Simulation summary

AuCuF7 (No. 74); DFT-PBE; largest local moment 0.64 Bohr magnetons; spontaneous magnetization 0.00 T; E(lowest non-FM order) − E(FM) -18 meV per magnetic atom